TiZnGa2 in P4/mmm by r2SCAN+rVV10 → energy of formation -0.43 eV per atom
hexagonal BO3SbSr3 in P63/mmc, No. 194 by HSE06 → energy of formation -2.46 eV per atom
tetragonal Pd5SiSn in P4/mmm, No. 123 by r2SCAN → energy of formation -0.61 eV per atom
hexagonal BGe3Nb5 in P63/mcm, No. 193 by r2SCAN → energy of formation -0.63 eV per atom
trigonal Br6HfNi in P-31c, No. 163 by r2SCAN+rVV10 → energy of formation -1.24 eV per atom
triclinic Ag24F48Mg7V in P-1, No. 2 by r2SCAN → energy of formation -2.01 eV per atom
ScZr2N2 in Immm by r2SCAN → energy of formation -1.60 eV per atom
tetragonal Ag4Ge in I4/m, No. 87 by r2SCAN → energy of formation 0.11 eV per atom